First-principles data

Calculations on an O atom (bonded to 1 In and 2 Ga at 1.79 to 2.12 Å) (the lower in coupling of 2 such) in amorphous In-Ga-Zn oxide (In:Ga:Zn = 3:2:1) (defect-free, quenched sample 4) with LAK on r²SCAN geometries (remark: such values missed their lab check; a learned potential made the glass) yield a C_Q(¹⁷O) of 4.98 MHz.
With r²SCAN+rVV10, we obtain for a gain peak (mostly the C-C stretch of CH bonded to two C and Pt; the highest in wavenumber of 3 such) in the infrared difference spectrum (after less before, reacting groups only, field normal to the surface, 20 cm-1 line width) of the step Pt(MeCp)Me3 → Pt(MeCp)Me2* + Me* on Ru(0001), with a quarter layer of O in hcp hollows (2×2) (1.0 nm² cell) (remark: such values missed their lab check in r2SCAN+rVV10; the product may have lower forms) a harmonic frequency ω of 1505 cm^-1.
Calculations on single Hf atom on suspended single-layer GaS with one V_S in the top face with rev-vdW-DF2 on r²SCAN+rVV10 geometries (remark: not checked against measurements; assumes that the spin changes freely; leaving the opening costs more; a lower state that displaces an atom of the sheet isn't counted) yield a through-plane migration barrier across the sheet from the deepest site of 2.66 eV.
With r²SCAN+rVV10, we obtain for GaN(0001), with NH2 on three in four of the top Ga atoms and NH3 on the rest, after adsorbing 1.0 HF per nm² (1.05 nm² cell) (remark: the polar slab has an unscreened field) a mean Bader charge of lifted surface N bonded to 1 H from the added atoms, before modification of -1.30 e and a mean Bader charge after the modification, lifted surface N bonded to 1 H of the added atoms of -1.11 e.
Calculations on an O atom (neighbours Zn at 2.08 Å (which has 4 O), In at 2.11 Å (4 O), In at 2.11 Å (5 O), In at 2.35 Å (6 O); 1.98 Å from the defect) at an O vacancy (charge +2; the missing O was bonded to 2 In and 2 Zn; nearest metals Zn at 2.1 Å, In at 2.3 Å, In at 2.3 Å, Zn at 2.4 Å and Zn at 3.5 Å) in amorphous In-Ga-Zn oxide (In:Ga:Zn = 2:1:3) (1 eV broadening, energy scale calibrated to ZnO's measured peak) with LAK with a full core hole on r²SCAN geometries (remark: not checked against measurements; a learned potential made the glass) yield a peak absorption cross section at the oxygen K edge (1st peak out of 4) of 0.88 Mb, a cross section at the 2nd of 4 maxima in the O K-edge NEXAFS of 0.73 Mb, a σ_peak (O K-edge XAS, peak 3 of 4) of 0.58 Mb and an O K-edge absorption cross section at the 4th of 4 peaks of 0.50 Mb.
Calculations on a free-standing 0.57 nm thick (001) film of tantalum phosphide (I41md) (4 atomic planes, different top and bottom terminations (top: Ta), ordered array of 9 N adatoms per nm² on the upper surface, at 300 K, current flow in the better-conducting in-plane ⟨100⟩ direction) with DFT-r2SCAN (remark: not checked against measurements) yield a G_ball/W of 6.47 G₀/nm, a Sharvin conductance per unit area of 0.879 ×10¹⁵ S/m², a ballistic G/A as a fraction of the bulk value of 17.2 and a conductivity ratio σ/σ_bulk assuming equal, constant relaxation times of 12.0.
Calculations on the band of the W-F stretch of F bonded to W (mixed with the bend of OH bonded to two Zn; the lower in wavenumber of 2 such; one mode per cell) at the reacting site before the step O-H* + O-WF5* → (O)2WF4* + HF (earlier: WF6 binds at O-H and loses F as HF) on amorphous InGaZnO4 surface model (OH coverage = 6.9 nm⁻²) (cell area 1.2 nm²) with DFT-PBEsol (remark: such values missed their lab check in r2SCAN+rVV10; one small patch, and a learned potential made the glass) yield a harmonic frequency ω of 607 cm^-1.
With DFT-PBEsol, we obtain for Rh impurity at the Σ5 (310)[001] symmetric tilt grain boundary in face-centered cubic Cu (one solute per 0.81 nm² of boundary area) (remark: only its sign in r2SCAN was checked against measurements) a Rice-Wang change in work of separation per solute atom, solute left in its as-cleaved position (negative if embrittling) of 0.75 eV.
With RPBE//rev-vdW-DF2, we obtain for CH3NH2 adsorbed on Al/Ru-terminated RuAl(110) (remark: the same calculation in rev-vdW-DF2 missed its lab check) an energy of adsorption (negative = exothermic) of -0.63 eV and a formation energy taking CH4(g), NH3(g) and H2(g) as reference states of 0.53 eV.
Calculations on Cu on the Y site in cubic yttrium oxide (Ia-3) (at the Y site with 6 O neighbors (average distance 2.28 Å), spin moment 1 μB in the +1 charge state and 2 μB in the 0 charge state, with the 0 charge state in a metastable structure) with DD-r²SCAN + one-dimensional multiphonon theory with HSE06 coupling (remark: the host also self-traps holes; from an extrapolated curve; such values missed their lab check badly, and real capture can be far faster) yield a direct MPE hole capture cross section at 300 K (initial charge 0) of 5.5e-16 cm².
Calculations on a Sn atom (in C6H18N3Sn; bonded to 3 N, and to 2 O of the surface) of the adsorbed product of the step O-H* + Sn(NMe2)4 → O-Sn(NMe2)3* + HNMe2 on hydroxylated monoclinic HfO2(-111), with 2.3 terminal OH and 2.3 bridging OH per nm² (coverage 0.76 per nm²) with HSE06 ΔSCF on r²SCAN+rVV10 geometries (remark: not checked against measurements; the product may have lower forms) yield a Sn 3d5/2 XPS shift relative to Sn bonded to 4 N in tetrakis(dimethylamido)tin vapor of -0.08 eV.
Calculations on the etch step (*O)2SiF2 + FNO(g) → (*O)SiF3 + *ONO (FNO breaking the Si-O back bond; once the site has reacted with 1 HF) on amorphous SiO2 with 4.1 F per nm² (at the Si that starts bonded to F at 1.56, F at 1.57, O at 1.60 and O at 1.60 Å, whose 1.60 Å bond breaks, 1.45 nm² cell) with HSE06-D3(BJ)//r²SCAN+rVV10 with a ωB97M-V cluster correction (remark: r2SCAN+rVV10 missed its lab check on barriers; a lower path may exist; one patch of a glass that a learned potential made; one site of one small amorphous model; the surface is metastable, as it has a lower form) yield a forward barrier from the adsorbed state of 0.37 eV, a transition-state energy minus the sum of the isolated reactant energies of 0.08 eV, an energy barrier for the reverse reaction of 0.19 eV and an overall activation barrier ΔE‡ (largest uphill difference between any state and a subsequent one) of 0.37 eV.
With binary-encounter-Bethe (BEB) theory on G0W0 levels//ωB97X-D3(BJ), we obtain for gaseous SiF2Cl (name: chlorodifluorosilyl radical) (remark: not checked against measurements) an energy of the electron-impact ionisation cross-section maximum of 88 eV.
With rev-vdW-DF2 on r²SCAN+rVV10 geometries, we obtain for a single S atom interacting with a perfect free-standing monolayer of 1H-MoS2 (remark: r2SCAN+rVV10 missed the one such barrier measured; bonds of the sheet break open; the guest pulls one of the sheet's atoms from its place; changing places with one of the sheet's atoms may be far easier; partly strain, at r2SCAN+rVV10's lattice constant) an ETS for permeation (relative to the free atom) of 3.16 eV.
With r²SCAN+rVV10, we obtain for (Sc, Cl)-codoped Pbcn Hf0.5Zr0.5O2 with 6.25% of the cations replaced by Sc and 3.12% of the anions by Cl (zero external stress, random alloy modelled by one Hf15Zr15Sc2O62Cl2 SQS) (remark: not checked against measurements) an energy relative to the polar o-phase (Pca2_1) of 56.1 meV per formula unit.
With LAK on r²SCAN geometries, we obtain for a Zn atom (bonded to 4 O at 1.93 to 2.04 Å) in a-InZnO (In:Zn = 1:3) (sample 7, generated by quenching, no defect introduced) (remark: such values missed their lab check; a learned potential made the glass) a ⁶⁷Zn quadrupole coupling constant (C_Q) of 17.3 MHz.
Calculations on Rh on Al's site in YAG (Y3Al5O12) (Ia-3d) (on the 16a site with 6 O neighbours at a mean 1.92 Å) with r²SCAN with HSE06 band edges (remark: less sure for a partly filled d or f shell; the host's gap may be too narrow) yield a (+1/+2) thermodynamic transition level above the valence band edge of 1.05 eV, a (+1/+2) thermodynamic transition level below the conduction band edge of 5.20 eV, a (0/+1) thermodynamic transition level above the valence band edge of 2.09 eV, a (0/+1) thermodynamic transition level below the conduction band edge of 4.16 eV, a (-1/0) thermodynamic transition level above the valence band edge of 5.05 eV and a (-1/0) thermodynamic transition level below the conduction band edge of 1.20 eV.
With r²SCAN+rVV10, we obtain for initially bare rutile SnO2(110), after replacing 0.8 O per nm² by 2 F each (1.29 nm² cell) (remark: sensitive to the slab's thickness) a vacuum level shift relative to the unmodified surface, referenced to the electrostatic potential deep in the slab of 0.29 eV.
With HSE06 on r²SCAN geometries, we obtain for a Ga atom (bonded to 4 O; 3.30 Å from the defect) at an O vacancy with one H 3.4 Å away (charge -1; as H on metal; the missing O was bonded to 1 Ga and 2 Zn; the metals nearest to the vacant site are Zn at 1.6 Å, Zn at 1.7 Å, Zn at 2.1 Å, Zn at 2.2 Å and Zn at 3.3 Å) in amorphous In-Ga-Zn-O (In:Ga:Zn = 1:1:4) (remark: such values missed their lab check; a learned potential made the glass; it may ionize in a larger cell; metals trap two of the electrons, and in HSE06 such forms are almost never as stable as charge +1; includes a lasting rearrangement of the glass) a C_Q (e²qQ/h) of ⁷¹Ga of -7.8 MHz.
With ωB97M-V/SMD//B3LYP-D4, we obtain for the third transition state in the aqueous cleavage of the Si-H bond of Si(OSiH3)(SiH3)2-H (a cluster model of silicon's native oxide) by water (helped by H3PO4) (3 further explicit waters, etchant at 1 mol/L, associative path; at this point: Si-H breaks and 2 H transfers) a Wiberg index of the scissile Si–H bond to the leaving group of 0.41, an intrinsic atomic orbital partial charge on the central silicon atom of 0.87 e and a partial charge on the leaving hydrogen from intrinsic atomic orbital analysis of -0.31 e.
With r²SCAN+rVV10, we obtain for a shorted capacitor of wurtzite ZnO (0001) between Co(0001) electrodes (8 cation planes thick, hcp Co strained to fit the film, abrupt single-domain model, planes counted from the interface that the polarization points away from) (remark: not checked against measurements; an electrode reconstructed) a layer-resolved density of states at EF for cation layer 7 of 0.0071 per eV per cation and a layer-resolved density of states at EF for cation layer 8 of 0.047 per eV per cation.
Calculations on an In atom (bonded to 6 O; 3.89 Å from the defect) at an O vacancy holding one H (charge -1; as H on metal; the missing O was bonded to 3 In; nearest metals In at 1.8 Å, In at 2.1 Å, In at 2.4 Å, In at 3.4 Å and In at 3.6 Å) in a-InZnO (In:Zn = 5:1) with DFT-r2SCAN (remark: not checked against measurements; a learned potential made the glass; it may ionize in a larger cell; metals trap two of the electrons, and in HSE06 such forms are almost never as stable as charge +1; without the cell's charged background, about 0.2 eV higher per unit of positive charge; with the core hole its sign may differ) yield an initial-state In 1s core-level shift (CLS) from the mean In binding energy in the defect-free film of -0.62 eV and an initial-state ΔBE(In 1s) vs. the same atom without the defect of 0.04 eV.
Calculations on the band of the skeletal bend at CH bonded to two C (the 3rd highest in wavenumber of 3 such; one mode per cell) at the reacting site after the step N-H* + SiPh(OMe)3 → N-SiPh(OMe)2* + MeOH on β-Si3N4(0001) with 6.0 NH2 and 6.0 NH per nm² (1.5 nm² cell) with rev-vdW-DF2 (remark: not checked against measurements; the product may have lower forms; less sure, as it couples to atoms that were held) yield an absolute IR intensity A per cell (E-field perpendicular to the surface) of 3.5 km/mol.
Calculations on the elementary step CCCHO* + * → HCO* + C2* on Ir(100) with RPBE//rev-vdW-DF2 yield a reaction barrier measured from the adsorbed reactant of 0.76 eV.